First-principles data

Crystal; Space group; Case; Theory; Remark; Result; measured
Hf2ZrS3Te3; P3m1; -; rVV10; without LO-TO splitting; ω_max(Γ) 298 1/cm; -
Sc4PAsBi2; P2/m; 1 GPa; MACE-MPA-0 (machine-learned potential); without LO-TO splitting; ω_max(Γ) 312 1/cm; -
Be2CuGaTe4 (beryllium copper gallium telluride); I-42m; -; PET-OMat-S (machine-learned potential); -; ΔE_f -0.31 eV atom⁻¹; -
MnAlPb; I4mm; -; PBEsol; -; "D_calc 8.468 g/cm^3; average nearest-neighbor distance 2.718 Å; a-axis lattice constant 3.213 Å; c lattice constant 10.98 Å; avg. NN distance at the Pb site (14 neighbors) 3.182 Å"; -
H6O2ICl; R3m; -3% (0001) biaxial strain; optB88-vdW; doubtful: it relaxed to a cell whose proportions differ from the given one's by over 8%; "E(ε) − E(0) 2.086 meV atom⁻¹; average in-plane stress (tensile positive) -0.774 GPa"; -
gamma-InSe; R3m; -2% biaxial strain in the (0001) plane; PET-OMat-S+D3(BJ) (machine-learned potential); -; "Tr(κ_L)/3 at 300 K 7.174 W m⁻¹ K⁻¹; phonon thermal conductivity perpendicular to the c-axis at 300 K 10.05 W m⁻¹ K⁻¹; c-axis κ_lat at 300 K 1.427 W m⁻¹ K⁻¹; Tr(κ_L)/3 at 300 K with zero isotopic mass variance 7.319 W m⁻¹ K⁻¹"; unstrained InSe (γ, R3m): thermal conductivity = 10.42 W/(m K) (in the basal plane), thermal conductivity = 0.76 W/(m K) (along c)
CrB-type tungsten monoboride; -; [001] axis strained uniaxially by -0.5%; PET-MAD-S 1.6 (machine-learned potential); -; lowest ω_opt(Γ) (< 0 if imaginary) 147.6 1/cm; -
CaP4 (calcium phosphide); P21/c; -; PBEsol; doubtful: the gap is so narrow that the bands may be inverted; m_h* (harmonic average over directions) 0.534 m_0; -
Ba2HfPtO6; Fm-3m; -; r²SCAN; -; average volume per atom 13.7 Å³ per atom; -
Cu2ZnSnS4 (CZTS); I-4; -2.4% (001) biaxial strain; HSE06; -; computed electronic band gap 1.33 eV; -
Cd2Be2STe3; P3m1; -; HSE06; -; computed E_g^dir 1.219 eV; -
ZrTi5Sn2 intermetallic; I4/mmm; -; HISS; -; average volume per atom 18.6 Å³ per atom; -